DFT results

1. Ta$_{3}$VC$_{4}$ (space group #12), ordered variant in R$\bar{3}$m: LAK density of states N(E) averaged over approximately E$_{F}$ ± 0.4 eV 0.355 states/eV per atom
2. AuAg9In2 (space group Cmmm): optB88-vdW density of states N(E) averaged over approximately E$_{F}$ ± 0.4 eV 0.294 states/eV per atom
3. Ca$_{3}$ZnCu$_{2}$O$_{6}$ (space group #10), keeping the Ca$_{3}$CdCu$_{2}$O$_{6}$ lattice: PBE+D3(BJ) density of states N(E) averaged over approximately E$_{F}$ ± 0.4 eV 0.164 states/eV per atom
4. SrRuO3 (space group Pnma), +2.4% biaxial strain in the (100) plane: PBE+D2 density of states N(E) averaged over approximately E$_{F}$ ± 0.4 eV 0.857 states/eV per atom
5. CoNi$_{3}$Si$_{8}$ (space group #65): PBEsol density of states N(E) averaged over approximately E$_{F}$ ± 0.4 eV 0.193 states/eV per atom
6. Hf5Zr2C7 (space group C2/m), -3% biaxial strain in the (100) plane, other dimensions held: PBEsol density of states N(E) averaged over approximately E$_{F}$ ± 0.4 eV 0.145 states/eV per atom, elastic strain energy 45.97 meV per atom, ⟨σ$_{∥}$⟩ (tension positive) -21.11 GPa
7. Ba3Zr2Te7 (space group I4/mmm): LDA density of states N(E) averaged over approximately E$_{F}$ ± 0.4 eV 0.224 states/eV per atom
8. WReS$_{2}$Te$_{2}$ (space group #6): r²SCAN+rVV10 density of states N(E) averaged over approximately E$_{F}$ ± 0.4 eV 0.179 states/eV per atom